According to r2SCAN meta-GGA, PaCo5H2 [Cmmm, #65] has a shear modulus of 57 GPa and an E of 154 GPa.
According to r2SCAN meta-GGA, Ga9Al7O24 [P1] has a shear modulus of 90 GPa and an E of 235 GPa.
According to r2SCAN meta-GGA, W2Ge [P4/nmm] has a shear modulus of 160 GPa and an E of 394 GPa.
According to r2SCAN+rVV10, AcSCl [Pnma] has a shear modulus of 19 GPa and an E of 52 GPa.
At the r2SCAN+rVV10 level, BiInF6 [Pmc2_1, #26] shows a shear modulus of 41 GPa and an E of 108 GPa.
At the DFT (PBEsol) level, half-Heusler TaCoSn shows a shear modulus of 93 GPa and an E of 239 GPa.
At the r2SCAN meta-GGA level, Gd3SbO7 [Cmcm, #63] shows a shear modulus of 89 GPa and an E of 227 GPa.
At the r2SCAN meta-GGA level, ScHf6TiN10 [P-1, #2] shows a shear modulus of 140 GPa and an E of 339 GPa.